DFT results

Formula; Symmetry; Functional; Mean onsite force constant of the radium atoms [N/m]; Mean onsite force constant of the platinum atoms [N/m]; Mean onsite force constant of the actinium atoms [N/m]; Mean onsite force constant of the oxygen atoms [N/m]
RaAc2PtO5; P4/mbm; DFT-r2SCAN; 65; 397; 191; 140